Within LAK ΔSCF on r²SCAN geometries, a Ga atom (neighbours O at 1.82, 1.83, 1.88 and 1.88 Å; nearest metal Ga at 3.00 Å) in a-InGaZnO₄ (cooling rate 3 K/ps) (pristine, quenched model 4) (remark: not checked against measurements; a learned potential made the glass) is found to have a ΔEB(Ga 2p) with respect to the pristine-film Ga average of 0.06 eV. Within harmonic transition-state theory on rev-vdW-DF2, the surface reaction c-C6(ads) → chain-C6(ads) on Rh(111) (chain-C6: a chain of bare carbon atoms, ring-C6: a ring of bare carbon atoms) (remark: this method missed its lab check on barriers) is found to have a log10 k_fwd (s⁻¹) at 200 °C of 1.8, a log10 k_fwd (s⁻¹) at 300 °C of 3.9, a log10 k_fwd (s⁻¹) at 400 °C of 5.4 and a log10 kr (s⁻¹) for the reverse reaction at 300 °C of -1.2. the reaction C2H6* → 2 CH3* on Si-terminated ZrSi2(021) (axes c < a < b) was studied in RPBE//rev-vdW-DF2, where its transition-state level on the energy profile, with the gas-phase reactant as zero equals 2.47 eV. Within r²SCAN+rVV10, HfO₂:Mg (Pca2₁, 3.12% cation-site substitution, 1.56% of O sites vacant for charge balance) ((001) film, -3% epitaxial strain, one Hf₃₁MgO₆₃ SQS supercell) is found to have an average volume per cation of 31.78 Å³, an average anion off-centring along the polar direction, relative to the fluorite sites of 0.295 Å and a mean in-plane stress (tensile positive) of -15.7 GPa. the elementary step cyclo[C(CCH₂)CCCHCH]_ads → CH₂CC(C)CHCHC_ads at the Ni/Si-terminated NiSi(111) surface was studied in rev-vdW-DF2 (remark: this method missed its lab check; the surface itself rearranges; the barrier may be too low, as DFT didn't follow the whole path; a much lower path may exist), where its energy barrier for the surface reaction from the adsorbed initial state equals 2.07 eV. the transition state of the gas-phase protolysis Ir(acac)3 + HCl → Ir(acac)2Cl + Hacac (singlet path; Hacac: acetylacetone (enol), acac: acetylacetonate) was studied in ωB97X-D3(BJ), where its length of the breaking Ir–O bond equals 2.08 Å, its order of the breaking iridium-oxygen bond from Mayer analysis equals 0.57, its length of the breaking H–Cl bond equals 1.74 Å, its order of the breaking hydrogen-chlorine bond from Mayer analysis equals 0.33, its Ir-Cl distance (forming bond) equals 3.09 Å and its forming-bond Ir-Cl Mayer BO equals 0.31. Within r²SCAN ΔSCF on r²SCAN+rVV10 geometries, a surface Al atom (bonded to 3 N, and to Cl of the adsorbate; 1.7 Å below the adsorbate-free surface's top heavy atom) beside reacted HCl (split into Cl (on Al) and H (on F)) on AlN(0001) with 75% F coverage relative to the top-layer Al sites (areal coverage of 1.00 per square nanometer) (remark: its lab check passed, but had no case like this; the slab has an unscreened polarization field; the slab's own field lowers the top's lines by roughly 0.55 eV against the substrate's; other products may be lower) is found to have an Al 2p3/2 binding energy shift relative to the substrate peak of 0.19 eV and an Al 2p3/2 BE shift from the substrate line (initial-state part only) of 0.03 eV. A surface Mo atom (bonded to 10 Mo, and to Cl of the adsorbate; 0.1 Å above the adsorbate-free surface's top heavy atom; one of 4 alike) beside intact adsorbed Si2Cl6 on bare Mo(110) (coverage 0.89 per nm²) was studied in RPBE ΔSCF on r²SCAN+rVV10 geometries (remark: its lab check passed, but had no case like this; at best metastable, as a reacted form is lower), where its molybdenum 3d5/2 electron binding energy below the Fermi level after calibration against a single experimental peak equals 227.73 eV and its Mo 3d5/2 binding energy shift relative to the substrate peak equals -0.17 eV. the gas-phase reaction WMeCl5 → WCl5 + Me was studied in a collision-limit estimate on r²SCAN-D4//PBE0-D3(BJ) (remark: not checked against measurements; spin-orbit coupling is treated only roughly), where its log10 of the upper limit to the high-pressure-limit rate constant (s⁻¹) at 200 °C equals 7.2, its log10 of the upper limit to the high-pressure-limit rate constant (s⁻¹) at 300 °C equals 9.0 and its log10 of the upper limit to the high-pressure-limit rate constant (s⁻¹) at 400 °C equals 10.3. Within rev-vdW-DF2//r²SCAN+rVV10, the reaction Co* + 2 HCOOH(g) → Co vacancy holding 2 H + Co(HCOO)2(g) at a top Co atom (originally bonded to 5 O) on bare CoO(100) (1.42 nm² cell) (remark: r2SCAN+rVV10 missed its lab check on which materials etch; a structure isn't fully relaxed; its electronic state is in doubt) is found to have an overall reaction energy, normalised to the number of atoms removed of 0.01 eV. Within ωB97M-V/SMD//B3LYP-D4 with 12 explicit outer waters, [In(C₂H₇NO)(OH)(H₂O)₃]²⁺ dissolved in water (octahedral, singlet, ligand bound by 1 alcohol OH and 1 amine N, protonated at coordinated alcohol O; ligand, in any protonation state: ethanolamine) (remark: a species may have a lower form) is found to have a net IAO charge on the outer-sphere waters of 0.46 e. a neutral Se atom interacting with a neutral Ba atom in vacuum (best candidate found for the electronic ground state) was studied in scalar-relativistic r²SCAN, where its highest occupied orbital eigenvalue εH at 2.2 Å equals -3.60 eV and its highest occupied orbital eigenvalue εH at 2.4 Å equals -3.85 eV. Tantalum at an interstitial site in O6 Pb2 Ti1 Zr1 (R3m) was studied in HSE06 hybrid DFT (remark: a lower state may be missing; the guest may have taken a host atom's site; spin-orbit coupling matters here, and is left out; less sure for a partly filled d or f shell; an unsure finite-size correction; the host's gap is unsure; this method missed its lab check), where its (+5/+4) level relative to the valence band maximum equals 2.39 eV and its (+5/+4) level's depth below the conduction band minimum equals 1.54 eV. A Ga atom (bonded to 4 O at 1.77 to 1.95 Å) in amorphous In-Ga-Zn oxide (In:Ga:Zn = 5:1:3) (defect-free, quenched sample 1) was studied in HSE06 on r²SCAN geometries (remark: such values missed their lab check; a learned potential made the glass), where its ⁷¹Ga quadrupolar coupling constant C_Q equals 23.2 MHz. Within r2SCAN meta-GGA, an O atom (neighbours Ga at 1.83 Å (which has 4 O), Ga at 1.89 Å (3 O), Ga at 1.92 Å (5 O); 3.07 Å from the defect) at an O vacancy (charge +1; the missing O was bonded to 1 In and 3 Ga; nearest metals Ga at 1.8 Å, Ga at 1.8 Å, Ga at 2.3 Å, In at 2.8 Å and Ga at 3.1 Å) in amorphous InGaO_x (In/Ga = 1/2) (remark: not checked against measurements; a learned potential made the glass; this form is never the stable one in HSE06) is found to have a ¹⁷O isotropic hfcc of -45.5 MHz, a smallest-magnitude principal value of the ¹⁷O hyperfine tensor of -36.3 MHz, a principal value of A(¹⁷O) with the second-largest magnitude of -36.7 MHz and a largest-magnitude principal component of the oxygen-17 hyperfine interaction of -63.4 MHz. A Zn atom (bonded to 4 O at 1.93 to 2.04 Å) in amorphous In-Zn oxide (In:Zn = 1:1) (defect-free, quenched sample 3) was studied in r2SCAN meta-GGA (remark: such values missed their lab check; a learned potential made the glass), where its C_Q (e²qQ/h) of ⁶⁷Zn equals -16.1 MHz and its quadrupole asymmetry parameter η equals 0.37.